Computed values

We ran DFT (LDA) on SnSi2 (I-4m2, tetragonal) (-1.6% biaxial strain in the (110) plane) and found that its energy relative to the unstrained cell is 4.894 meV/atom and its mean in-plane stress, positive in tension is -2.038 GPa.